Computed values

We ran r²SCAN+rVV10 on the reaction Si-C + H2S → Si-SH + H-C of one molecule with one Si-C bond in organosilicate glass (SiCOH) with CH2 as a quarter of its bridges (modelled as Si32C16O48H32) (at one 1.85 Å bond picked as typical, with the attacked Si bonded to 2 O and 2 C, and the leaving C to 2 H and 2 Si at angles of 110°, 110° and 111° to the bond, with the molecule beside it, before it reacts) (remark: the glass is a bond-switching model) and found that its distance between the attacked Si and the leaving C is 1.85 Å, its distance of the molecule's sulfur atom from the attacked silicon atom is 4.53 Å, its d(S_molecule–H_transferred) is 1.35 Å and its d(C_leaving–H_transferred) is 3.69 Å.

We ran r²SCAN+rVV10 on the reaction Si-C + CH3OH → Si-OCH3 + H-C of one molecule with one Si-C bond in amorphous hydrogenated silicon carbide (a-SiC:H) containing 42 at.% hydrogen (Si40C44H60 model) (silicon–carbon bond of 1.89 Å taken as representative, attacked silicon with 4 C neighbours, leaving carbon bonded to 2 H and 2 Si at 105°, 107° and 115° to the bond, in the product) (remark: the glass is a bond-switching model; other bonds change too) and found that its distance between the attacked Si and the leaving C is 4.48 Å, its distance of the molecule's oxygen atom from the attacked silicon atom is 1.86 Å, its d(O_molecule–H_transferred) is 3.76 Å and its d(C_leaving–H_transferred) is 1.10 Å.